With rev-vdW-DF2, we obtain for ScNaF4 [P4/mmm] (remark: doubtful) a hole eff. mass (directional harmonic avg.) of 2.278 m0.

With r2SCAN, we obtain for CaGe$_4$O$_9$ [C2, No. 5] (remark: doubtful) a hole eff. mass (directional harmonic avg.) of 4.696 m0.

Calculations on CuAg$_2$Al$_3$S$_6$ [C2, No. 5] with PBEsol yield a hole eff. mass (directional harmonic avg.) of 0.544 m0, an isotropic shear modulus μ (Hill approximation) of 24.43 GPa, a modulus of elasticity (Hill average) of 66.54 GPa, a maximum zone-centre phonon frequency ω$_{max}$ of the modelled cell of 446.1 cm^-1, an enthalpy of mixing ΔH$_{mix}$ from the P$\bar{4}$m2 end members CuAlS$_2$ and AgAlS$_2$ of 11.25 meV/atom and a ν$_H$ of 0.362.

With MGGAC, we obtain for AgLi2LaP2 [P-3m1] a hole eff. mass (directional harmonic avg.) of 0.486 m0.